Relaxed structures from a DFT study of the gas-phase ligand exchange Ga(CH3)3 + BBr3 → Ga(CH3)2Br + BBr2CH3

They can include metastable forms and fragments. Learned potentials proposed many of the starting structures.

The products' complex (1 B, 3 Br, 3 C, 1 Ga and 9 H atoms, singlet), relaxed in ωB97X-D3(BJ):
17
pbc="F F F"
Ga -0.594 0.947 -0.533
C 0.395 2.117 0.674
H 0.993 2.844 0.103
H 1.073 1.533 1.311
H -0.299 2.675 1.323
C -1.927 1.191 -1.932
H -2.211 0.218 -2.357
H -2.83 1.675 -1.526
H -1.532 1.826 -2.74
C 1.503 -1.89 1.393
H 2.457 -2.326 1.057
H 1.693 -0.856 1.717
H 1.159 -2.467 2.266
Br -0.012 -3.747 -0.455
B 0.437 -1.972 0.239
Br -1.356 -1.014 0.848
Br 1.05 -0.753 -1.389
